At the DFT (r2SCAN) level, the (Sn(Ga)–Fe(Ga)) defect complex in monoclinic gallium sesquioxide (minimum-energy configuration at every charge state) (remark: the supercell may bias an open shell's anisotropy; not checked against measurements) shows a sensitivity of the defect formation energy to biaxial tensile strain in the (001) plane, charge state +1, electron chemical potential at the VBM of -127 meV/% and a slope of defect formation energy vs. tensile strain, uniaxial stress along [100], charge +1, Fermi level at the valence band edge of -20 meV/%.
At the transition-state theory on ωB97M-V//r2SCAN+rVV10 with a CCSD(T) cluster correction level, the reaction O-SbCl2* + H2O + H2O → O-SbCl(OH)* + HCl + H2O (co-reactant's ligand exchange; following O-H* + SbCl3 → O-SbCl2* + HCl; the grafted Sb is bonded to one O of the surface) on α-cristobalite SiO2(101) surface with a single-silanol density of 4.9 nm⁻² (1.63 nm² surface cell) (remark: r2SCAN+rVV10 missed its lab check on barriers; the products lie above the transition state; the saddle may be that of another motion) shows a log10 of the surface reaction rate constant in s⁻¹, starting from the adsorbed state, at 100 °C of 1.4, a log10 of the surface reaction rate constant in s⁻¹, starting from the adsorbed state, at 200 °C of 3.5, a log10 of the surface reaction rate constant in s⁻¹, starting from the adsorbed state, at 300 °C of 4.9 and a log10 of the surface reaction rate constant in s⁻¹, starting from the adsorbed state, at 400 °C of 5.9.
According to r2SCAN+rVV10, Ag(111)-supported Zn4 cluster (lowest-energy flat-lying configuration) has a closest Zn···Zn contact within the cluster of 2.59 Å, a minimum distance to surface Ag atoms of 2.63 Å, a Q_Bader of the cluster of 0.49 e, a μ_spin(cluster), Hirshfeld of 0.0 Bohr magnetons and a metal–support adhesion energy of the whole cluster, with the free cluster held in its adsorbed shape (positive if bound) of 4.62 eV.
According to PBE0-D3(BJ) on r2SCAN+rVV10 geometries, the reaction Ge-O + NH3 → Ge-NH2 + H-O of one molecule with one Ge-O bond in amorphous GeO2 (at one 1.76 Å bond picked as typical, with the attacked Ge bonded to O at 1.74, O at 1.75, O at 1.76 and O at 1.77 Å, and the leaving O to 2 Ge at an angle of 126° to the bond) (remark: a learned potential made the glass) has a computed zone-center band gap of the bare supercell before adding the molecule of 6.01 eV and a computed cell bandgap at the Γ point with the molecule adjacent, prior to reaction of 5.62 eV.
At the DFT (r2SCAN) level, niobium trialuminide (I4/mmm, no. 139) (D0₂₂, strain along the (100) normal only, in-plane cell frozen) shows a volume strain ε_V in tension at ε = 1.2% of 1.2 %, a volume strain ε_V in tension at ε = 3% of 3.0 %, a volume strain ε_V in tension at ε = 6% of 6.0 %, a volume strain ε_V in tension at ε = 9% of 9.0 %, a volume strain ε_V in tension at ε = 12% of 12.0 % and a volume strain ε_V in tension at ε = 15% of 15.0 %.
At the RPBE//rev-vdW-DF2 level, AlCl3 on Al/Sc-terminated Al3Sc(111) with 7.7 preadsorbed Br atoms/nm² (surface cell area 1.16 nm²) (remark: the same calculation in rev-vdW-DF2 missed its lab check on clean surfaces) shows a binding energy to the surface (negative if bound) of 0.07 eV.
According to r2SCAN+rVV10, a freestanding ZrO2 membrane with (001) faces and 6 cation layers, derived from the polar oIII polymorph (Pca2_1) (c as the polar axis, (1×2) cell, adsorbates: 2 OH⁻ (positive face) and 2 H⁺ (negative face), defects per 53 Å² cell: 2 In_Zr and 1 V_O, dopant site: outermost cation layer at the positive polar face) (remark: not checked against measurements; includes a lasting rearrangement of the host) has an energy of solution per In ion, bixbyite In2O3 taken up, monoclinic ZrO2 given off of 0.096 eV per In.
At the harmonic transition-state theory on optB88-vdW//rev-vdW-DF2 level, the reaction CH2CH(CH)O* + O* → CHCH(CH)O* + OH* on Rh(100) (remark: the same calculation in rev-vdW-DF2 missed its lab check on barriers) shows a log10 of the forward rate constant in s⁻¹ at 200 °C, per site at unit coverages of 1.4, a log10 of the forward rate constant in s⁻¹ at 300 °C, per site at unit coverages of 3.4, a log10 of the forward rate constant in s⁻¹ at 400 °C, per site at unit coverages of 4.8 and a 300 °C reverse rate constant per site at unit coverages, log10(k/s⁻¹) of 4.5.